First-principles data

Calculations on CdZnSb4 [F222] with r2SCAN+rVV10 yield a bulk modulus of 40 GPa.
Calculations on AsTe2 [P21/c] (temperature: 300) with r2SCAN+rVV10 yield a lattice thermal conductivity along c at 300 K by the Boltzmann equation in r2SCAN of 0.77 W/(m K).
When ZnO (P63mc) is measured, the electron mass is 0.26 m_e. Calculations on ZnO [P4/nmm] with r2SCAN+rVV10 yield a density-of-states mass of the electrons of 0.22 mₑ, a density-of-states mass of the holes of 1.30 mₑ, an electrons' least distance to the next band, among the states near their edge of 3.53 eV, an electron mass in the lightest direction of 0.20 mₑ, an electron mass in the heaviest direction of 0.24 mₑ and a distance from the electrons' edge to the other spin's of 0.00 eV.
Calculations on 2H-tantalum disulfide with DFT-r2SCAN yield a contrast of the reflectance between polarisations at 633 nm of 10 points.
Calculations on Mg3VO4 [Pm-3m] (temperature: 300, mass of: V, mass: 24.3) with Boltzmann equation in r2SCAN+U, with V's mass set to 24.3 (remark: without scattering by spins) yield a mean lattice thermal conductivity at 300 K by the Boltzmann equation in r2SCAN+U, with one element's mass changed of 45.66 W/(m K), a lattice thermal conductivity in its best direction at 300 K by the Boltzmann equation in r2SCAN+U, with one element's mass changed of 45.66 W/(m K), a lattice thermal conductivity in its worst direction at 300 K by the Boltzmann equation in r2SCAN+U, with one element's mass changed of 45.66 W/(m K), a ratio of the best direction's lattice thermal conductivity to the worst's at 300 K by the Boltzmann equation in r2SCAN+U, with one element's mass changed of 1.00, a mean lattice thermal conductivity with one isotope of each element at 300 K by the Boltzmann equation in r2SCAN+U, with one element's mass changed of 49.50 W/(m K) and a lattice thermal conductivity along a at 300 K by the Boltzmann equation in r2SCAN+U, with one element's mass changed of 45.66 W/(m K).
Calculations on monoclinic lanthanum tantalate with DFT-HSE06 yield an energy of formation of -3.36 eV per atom.
With DFT-r2SCAN, we obtain for AlV6S12 [Imm2] an energy of formation of -1.16 eV per atom.
Calculations on a (10-12)-oriented BiSn3Te2 surface [P-3m1] with r2SCAN+rVV10 yield a surface energy of 0.37 J/m².
With PBEsol, with HSE06's band energies, we obtain for LiAl3SiAs2 [P3m1] (carriers: holes) an acoustic phonons' share of the holes' resistance, to the nearest 5% of 10 % and a holes' density-of-states mass on HSE06's bands of 0.65 mₑ.
Calculations on Fe2Pd [I4/mmm] with DFT-r2SCAN yield a largest atomic moment of 3.08 μB, a magnetisation of 1.88 T, a size of the spin polarisation at Fermi level of 72 % and a lead of parallel spins over the best other order of 10 meV per magnetic atom.
With r2SCAN+rVV10, we obtain for RbPrCdS3 [Cmcm] a shear modulus of 15 GPa and a Young's modulus of 37 GPa.
With DFT-r2SCAN, we obtain for rhombohedral KNbO3 [R3m] a least principal strain coefficient in a field along the polar axis of 5.3 pC/N, a largest coupling of a shear thickness vibration of 89.7 % and a sensing figure of a clamped film of 9.2 GV/m.